Ru in P63/mmc, ledge along [0001] on the (10-10)-oriented surface, monolayer-high step on the unreconstructed (3-1-20) vicinal surface, 6.7 Å wide terraces with closely spaced top two planes, edge termination second lowest in PBEsol energy, with 5-fold coordinated Ru as its least coordinated atom / LDA on rescaled PBEsol geometries (remark: the same calculation in r2SCAN+rVV10 missed its lab check) / E_step per period along the step 1253 meV / ledge energy per unit length 296.9 meV/Å
isolated Nb⁰–In⁰ atom pair, lowest-energy state found, zero impact parameter, as a function of c.m. collision energy / scalar-relativistic PBE0 (remark: not checked against measurements) / turning-point distance for a collision energy of 1000 eV 0.697 Å / turning-point distance for a collision energy of 3000 eV 0.4942 Å
amorphous HfSiO4, reaction Si-O + H2O → Si-OH + H-O of one molecule with one Si-O bond, at one 1.61 Å bond picked as typical, with the attacked Si bonded to 4 O, and the leaving O to 1 Si and 2 Hf at angles of 96° and 159° to the bond / r2SCAN+rVV10 (remark: barely checked against measurements; a learned potential made the glass; other bonds change too; probably about 0.2 eV too low, to judge by coupled cluster on molecules; the search is unsure in glasses with a metal; includes the molecule's move from another atom, where it may react more easily; the attacked bond doesn't fully break) / activation energy Ea from the lowest-energy pre-reaction state at the bond 1.10 eV
gas-phase dissociative ionization e⁻ + SiPh → Si⁺ + Ph + 2 e⁻ / ωB97M-V//ωB97X-D3(BJ) (remark: not checked against measurements) / thermochemical threshold at 0 K 11.48 eV
amorphous InGaZnO4 (cooled at 270 K/ps), In atom (neighbours O at 2.03, 2.05, 2.21, 2.25 and 2.31 Å; nearest metal Ga at 2.88 Å; 2.4 Å from the defect) at an O vacancy (charge +2; the missing O was bonded to 2 In and 2 Zn; nearest metals In at 2.2 Å, In at 2.4 Å, Zn at 2.7 Å, Zn at 2.9 Å and Zn at 3.1 Å) / HSE06 on r2SCAN geometries (remark: such values missed their lab check, which had only other elements; a learned potential made the glass; the sign means little, as η is near 1) / QCC C_Q for In-115 -319 MHz / ηQ 0.91
diamond cubic Si in Fd-3m, Ge(Si)–V(Si) complex, charge -1, spin 3/2, about C3v symmetry, nucleus: Si with 4 Si at 2.36 to 2.37 Å, 3.94 Å from the atom with the most spin, mean of 3 alike / PBEsol on HSE06 geometries (remark: the ground state is unsure; the isotropic part lacks core polarization) / ²⁹Si isotropic hyperfine coupling constant -7.35 MHz / silicon-29 dipolar hyperfine coupling constant (A∥ − A_iso)/2 -1.28 MHz
a-In–Ga–Zn–O with cation ratio In:Ga:Zn = 2:1:2, O atom (bonded to 2 In and 1 Ga at 1.82 to 2.11 Å), pristine, quenched model 4 / r2SCAN with semicore states (remark: such values missed their lab check; a learned potential made the glass) / ¹⁷O quadrupolar coupling constant C_Q 4.81 MHz
MgO in Fm-3m, B on Mg's site / HSE06 (remark: the host's gap may be too narrow; this method missed its lab check) / transition level ε(+/0) measured from the VBM 5.71 eV / transition level ε(+/0) measured down from the CBM 0.83 eV / transition level ε(0/-) measured from the VBM 6.24 eV / transition level ε(0/-) measured down from the CBM 0.30 eV
Langmuir–Hinshelwood reaction of NH2* with O* yielding NH* and OH* on N-terminated epsilon-TaN(10-11) / RPBE//rev-vdW-DF2 (remark: the barrier may be too low, as DFT didn't follow the whole path; a much lower path may exist) / Ea relative to separately adsorbed reactants 1.55 eV
third intermediate in the aqueous cleavage of the Zr-O bond of Zr(OH)3-OZr(OH)3 (a cluster model of ZrO2) by HF2⁻ with NH4⁺, 3 further explicit waters, etchant at 1 mol/L, its parts already together, a path on which the metal first binds the new group; at this point: with the bond whole and a new group other than water on the metal / B3LYP-D4/C-PCM / Zr(central)–O(leaving) bond length 2.213 Å
TaC/o-Hf0.5Zr0.5O2/TaC stack in short circuit ((001)-oriented Pca2_1 film, C-terminated (111) electrodes), 8 cation planes thick, ordered alloy, rock-salt TaC strained to fit the film, single domain, polarization counted from cubic fluorite / TASK on r2SCAN+rVV10 geometries (remark: the same calculation in r2SCAN+rVV10 missed its lab check; an electrode reconstructed; an interface reacted; includes any change in the interface's bonding) / n-type SBH difference between polarization states (away from minus toward the electrode) -0.20 eV
[CeO(H2O)6]2+ = [Ce(OH)3(H2O)4]+ + H+ (aqueous) / ωB97M-V/SMD//B3LYP-D4 with no outer waters and a literature proton hydration energy (remark: this method missed its lab check; the method's mean absolute error on like measurements is 4.1 log units) / acid dissociation constant (pKa) at 25 °C 5.8 / ΔG°_rxn(25 °C) 33.2 kJ mol⁻¹
amorphous SiO2 with 4.1×10¹⁴ OH/cm², reaction O-H* + SiH4 → O-SiH3* + H2, 1.45 nm² supercell, gas pressure 10 Pa / transition-state theory on optB88-vdW//r2SCAN+rVV10 (remark: r2SCAN+rVV10 missed its lab check on sticking probabilities; one patch of a glass that a learned potential made; the slab has a lower form) / base-10 logarithm of the per-site net rate in s⁻¹ at 150 °C, assuming no competing reactions -11.3 / base-10 logarithm of the per-site net rate in s⁻¹ at 250 °C, assuming no competing reactions -9.0 / base-10 logarithm of the per-site net rate in s⁻¹ at 350 °C, assuming no competing reactions -7.3 / base-10 logarithm of the per-site net rate in s⁻¹ at 450 °C, assuming no competing reactions -6.2
HF on hydroxylated wz-ZnO(10-10) (3.0 terminal OH, 3.0 bridging OH, 3.0 H2O per nm²), adsorbed without dissociation, 0.75/nm² / RPA+rSE@PBEsol//r2SCAN+rVV10 (remark: not checked against measurements; at best metastable, as a reacted form is lower in r2SCAN+rVV10) / ΔE_ads (negative means binding) -0.75 eV
clean α-Al2O3(0001) surface, surface Al atom (bonded to 3 O, and to F of the adsorbate; 0.5 Å above the adsorbate-free surface's top heavy atom; one of 2 alike) beside reacted SiF2 (split into Si (on O) and 2 × F (on Al)), at a coverage of 0.73/nm² / PBEsol ΔSCF on r2SCAN+rVV10 geometries (remark: its lab check passed, but had no case like this; other products may be lower) / Al 2p3/2 core-level shift with respect to the substrate line -0.29 eV
gaseous RhCp(CO)(NCMe), name: (acetonitrile)(carbonyl)(cyclopentadienyl)rhodium / ωB97X-D3(BJ) / net atomic charge of rhodium in the Hirshfeld scheme 0.19 e / Hirshfeld charge on the Cp ligand -0.18 e / Hirshfeld fragment charge of CO -0.15 e / Hirshfeld charge on the acetonitrile ligand 0.13 e
wurtzite GaN with La on 8.33% of the cation sites, stress-free, one quasi-random Ga44La4N48 cell / r2SCAN+rVV10 / mass density 6.197 g/cm3 / effective frequency of polar phonons polarised perpendicular to c 502 1/cm / effective frequency of polar phonons polarized along c 475 1/cm
InAs (F-43m) with Si on 3.7% of the As sites (6.6×10²⁰ cm⁻³), periodic array of neutral dopants, at the undoped r2SCAN+rVV10 lattice, no spin-orbit coupling / r²SCAN (remark: not checked against measurements) / no. of itinerant holes per dopant atom 1
an O vacancy in amorphous In-Zn oxide (In:Zn = 2:1), 168-atom sample no. 2, Fermi level at the conduction band minimum, against ½O2 / r²SCAN (remark: a learned potential made the glass; not checked against measurements) / lowest defect formation energy over all sites, charge state +2 1.06 eV
Cu(111) (clean surface), full inhibitor layer of trichloro(propyl)silane (bound by Si(nPr)Cl3 → SiC3H7Cl2* + Cl*), 1.48 nm² supercell, coverage of 2.0 molecules/nm² / optB88-vdW//r2SCAN+rVV10 (remark: r2SCAN+rVV10 missed its lab check on layers' densities and losses) / average energy change of the reaction per molecule -1.20 eV / ΔE_rxn for re-adsorbing the most weakly bound molecule -1.27 eV
the reaction Ti(NH)Br* → TiNBr* + H* on N/Ti-terminated TiN(100) / rev-vdW-DF2 (remark: this method missed its lab check; the barrier may be too low, as DFT didn't follow the whole path; the top lies below the separated reactants or products) / reaction barrier measured from the adsorbed reactant 0.93 eV
S substituting for Cu at the (211) twin boundary in θ-CuAl2, with 1.36 solute atoms per square nanometre / r²SCAN (remark: may include another fault beside the boundary) / shortest S–Al interatomic distance 2.34 Å / GB expansion along the plane normal, referenced to the clean GB 0.13 Å
Cl_O in amorphous In-Ga-Zn-O (In:Ga:Zn = 3:1:1), Fermi level at the conduction band edge, reference states ½Cl2 and ½O2, oxygen site with original nearest neighbors Zn (2.07 Å) and In (2.12, 2.16, 2.22 Å) / HISS (remark: a learned potential made the glass; not checked against measurements; one site in one model) / E^f (q = +1) 2.62 eV
an antiparallel bilayer of HfSe2 in AbC AcB stacking, at +2% biaxial strain, sites lettered from the bottom, anions in capitals / LDA (remark: not checked against measurements) / interlayer gap Δz between the interfacial atomic planes 2.986 Å / electrostatic potential jump from the vacuum below to the vacuum above 88.6 mV / rigid-layer shear mode frequency 11.7 1/cm / rigid-layer compressional mode frequency 28.3 1/cm / site-averaged interlayer electrostatic potential difference φ_upper − φ_lower 72.9 mV
gas-phase ion-pair formation e⁻ + MeN=CH2 → CH3NCH⁺ + H⁻ + e⁻, parent molecule: N-methylmethanimine / ωB97M-V//ωB97X-D3(BJ) (remark: not checked against measurements) / thermochemical threshold at 0 K 9.59 eV
stack of orthorhombic Hf0.5Zr0.5O2 between W(001) electrodes with 6.0 more O per nm², interface #2 / LAK (remark: one small model of the interface; the same calculation in HSE06 failed its lab check) / electron barrier height ΦB,n at the electrode/oxide interface 1.74 eV
amorphous Ga-Zn oxide (Ga:Zn = 1:1), Ga atom (neighbours O at 1.86, 1.88, 2.01 and 2.14 Å; H at 1.59 Å; nearest metal Ga at 2.86 Å; 1.59 Å from the defect) at an O vacancy holding one H (charge 0; as H on metal; the missing O was bonded to 2 Ga and 1 Zn; nearest metals Ga at 1.9 Å, Ga at 1.9 Å, Zn at 2.0 Å, Ga at 3.6 Å and Ga at 3.6 Å) / r²SCAN (remark: not checked against measurements; a learned potential made the glass; it may ionize in a larger cell; this method's Ga and In couplings were 30 to 70% too small in two measured radicals; the isotropic part lacks core polarization; this form is never the stable one in HSE06) / isotropic ⁶⁹Ga hyperfine interaction A_iso 550 MHz / principal hyperfine parameter Aii(⁶⁹Ga), smallest by absolute value 533 MHz / intermediate-magnitude principal component of the gallium-69 hyperfine interaction 534 MHz / ⁶⁹Ga HFC tensor principal value of greatest magnitude 582 MHz
amorphous Ga2O3, O atom (bonded to 3 Ga; 3.37 Å from the defect) at interstitial H (charge +1; as a hydroxyl; nearest metals Ga at 2.4 Å, Ga at 2.5 Å, Ga at 2.6 Å, Ga at 2.7 Å and Ga at 3.2 Å) / HSE06 on r2SCAN geometries (remark: such values missed their lab check; a learned potential made the glass) / ¹⁷O quadrupolar coupling constant C_Q 5.95 MHz
Gd-doped layered hexagonal GaN (16.7% of cation sites, layers held flat), wz (0001) in-plane lattice, ε∥ = -2%, 1 SQS, Ga40Gd8N48 / r2SCAN+rVV10 / average AIM (Bader) charge of Ga 1.62 e / average AIM (Bader) charge of Gd 1.93 e / average AIM (Bader) charge of N -1.67 e
NiSi2 in Fm-3m, V(Ni) center / RPBE (remark: the same calculation in r2SCAN missed its lab check on diffusion in compounds; which defect holds an off-stoichiometry is unsure) / effective formation energy at 300 °C and exact stoichiometry 0.76 eV
F-terminated bixbyite In2O3(111) (10.1 F nm⁻²), surface In atom (bonded to 2 F and 4 O; 2.1 Å below the surface's top heavy atom; one of 7 alike) / HSE06 ΔSCF on r2SCAN+rVV10 geometries (remark: its lab check passed, but had no case like this; one of several forms of this termination; its calibration, in a metal, may not carry over) / In 3d5/2 XPS binding energy on the vacuum scale with single-line experimental calibration 451.28 eV
F_O in amorphous In-Ga-Zn-O (In:Ga:Zn = 1:4:1), O site with Ga–O = 1.82 Å, Zn–O = 1.96 Å and In–O = 2.08 Å before defect formation / HISS (remark: a learned potential made the glass; not checked against measurements; one site in one model) / transition level ε(+/-) measured down from the CBM -0.14 eV